DFT results

TaFeO4 (space group Cmmm) by DFT-HSE06 (remark: not the ground state) => max. atomic spin moment ms 4.257 μ_B; vs measured: TaFeO4 (P42/mnm): ordered moment 2.96 μB (for Fe, 77 K)
MoSeTe, sheet, +1.5% uniaxial strain in its plane, at right angles to a shortest lattice vector, other dimensions held by DFT-PBE (remark: without LO-TO splitting) => highest optical phonon frequency at Γ 313 cm^-1
SnS2, two-dimensional (2D) nanosheet, biaxial in-plane strain ε = +3% by HSE06@PBE => computed Eg 2.47 eV
WGeSi (space group I4mm) by DFT-r2SCAN => mean atomic volume 14.2 Å³ per atom
ordered In0.5Al1.5O3 (space group R-3), R-3 site ordering, fraction of unlike pairs = 12% by MACE-MPA-0 (machine-learned potential) => formation energy -2.75 eV/atom
SrMg2Bi2 (space group P-3m1) by DFT (LDA) => computed Eg 0.59 eV
KI, two-dimensional (2D) nanosheet by SCAN => ionization potential 6.01 eV
TiWN2 (space group P-3m1) by DFT-r2SCAN (remark: doubtful: it includes the strain energy of another functional's geometry) => formation energy -1.04 eV/atom
MnFeCo3Ni3 (space group R-3m), +1.5% biaxial strain in the (0001) plane by DFT-PBEsol => mean atomic volume 10.9 Å³ per atom
alpha-PbO2-type SnO2 (space group Pbcn), (010)-plane biaxial strain: +2%, cell clamped out of plane by DFT-PBEsol => frequency of the lowest Γ-point optical mode (negative values denote imaginary frequencies) 131.7 cm^-1
BiMnSbSe4, two-dimensional (2D) nanosheet by SCAN => ionization potential 5.30 eV
MnKF5 (space group Cmce) by PBE+U => formation energy -2.72 eV/atom
Co2PtNi5 (space group P4/mmm) by EAM (force field) (remark: without LO-TO splitting) => highest optical phonon frequency at Γ 306 cm^-1
YSnSbTe4, two-dimensional (2D) nanosheet, in the unit cell of SnBiSbTe4 by HSE03 (remark: doubtful) => ionization potential 6.25 eV
clinopyroxene MgGeO3 (space group C2/c) by PBE+D3(BJ) (remark: doubtful: it includes the strain energy of another functional's geometry) => formation energy -2.19 eV/atom; vs measured: MgGeO3 (phase not stated): formation enthalpy -1208.3 kJ/mol (298 K)
CoMoSi (space group F-43m) by DFT-r2SCAN => total magnetic moment per atom 0.30 μ_B/atom